compound & symmetry & case & theory & remark & surface energy σ [J/m^2] \\
\hline
Zr$_4$FeCu$_3$ & P4/mmm & (110)-oriented surface, 9.0 Å film & EAM (force field) & - & 2.12 \\
Y2ZrP3 & I4/mmm & (100) surface, 3.9 Å film & DFT-r2SCAN & - & 1.38 \\
Pt$_2$NiAl$_4$ & R$\bar{3}$m & (10$\bar{1}$0)-oriented surface, 4.8 Å film & DFT (LDA) & doubtful: it includes the strain energy of another functional's geometry & 2.01 \\
InGeO3 & P-31m & (10-10) surface, 13.9 Å film & SevenNet-0 (machine-learned potential) & - & 0.83 \\
Ga2AlAs3 & C2 & (100) surface, 12.0 Å film & PBEsol+D3 & doubtful: it includes the strain energy of another functional's geometry & 0.98 \\
Pd$_5$Cu$_4$ & I4/mmm & (101)-oriented surface, 6.7 Å film & DFT-r2SCAN & - & 1.74 \\
D019 Co$_3$Pt & P6$_3$/mmc & (0001)-oriented surface, 4.1 Å film & CHGNet 0.3.0 (machine-learned potential) & - & 1.23 \\
Co$_2$Pd$_2$Ni$_3$ & Imm2 & (110)-oriented surface, 10.4 Å film & PET-OMat-S (machine-learned potential) & - & 1.67 \\
LaScO$_3$ & P$\bar{6}$m2 & (11$\bar{2}$0)-oriented surface, 8.9 Å film & MACE-MPA-0 (machine-learned potential) & - & 1.75 \\
LaAg2Zn2 & I4/mmm & (100) surface, 4.3 Å film & MACE-MPA-0 (machine-learned potential) & - & 0.76 \\
Ti$_2$RuNi$_2$Al$_5$ & P4/mmm & (101)-oriented surface, 5.7 Å film & DFT-r2SCAN & - & 2.36 \\
CdHgTe2 & P3m1 & (11-20) surface, 11.5 Å film & r2SCAN+rVV10 & doubtful: it includes the strain energy of another functional's geometry & 0.27 \\
BaPt$_2$In & R$\bar{3}$m & (11$\bar{2}$0)-oriented surface, 9.3 Å film & SevenNet-0 (machine-learned potential) & - & 0.63 \\
Zr$_4$NiGe & I422 & (100)-oriented surface, 6.5 Å film & HSEsol & doubtful: it includes the strain energy of another functional's geometry & 2.20 \\
HfPdAs & P$\bar{6}$2m & (10$\bar{1}$0)-oriented surface, 23.0 Å film & rev-vdW-DF2 & doubtful: it includes the strain energy of another functional's geometry & 1.72 \\
Ca$_4$RhAg$_3$ & R$\bar{3}$m & (10$\bar{1}$0)-oriented surface, 5.8 Å film & DFT-PBEsol & - & 0.77 \\